Computed values

Crystal; Space group; Functional; Remark; Result
Sc2ZnIn; P4/mmm; r2SCAN meta-GGA; metallic, and in good metals electrons carry most of the heat; "bulk modulus divided by modulus of rigidity 1.75; longitudinal sound velocity vL 4.98 km s⁻¹; transverse speed of sound 2.83 km s⁻¹; mean sound velocity vm 3.15 km s⁻¹; TD 344 K; minimum lattice thermal conductivity κ_min 0.80 W/m·K"
CaScMg6; P-6m2; r2SCAN meta-GGA; -; "Ca 3d contribution to N(EF) in states per eV per Ca atom 1.06; Sc 3d contribution to N(EF) in states per eV per Sc atom 2.09"
SrRhCuSi2; I-4m2; r2SCAN meta-GGA; -; bulk modulus K 94 GPa
CaMg3In2; C2/m; r2SCAN meta-GGA; -; "CIE L* 87; colour parameter a* -1; CIE b* 0.00; metric chroma C*ab 1"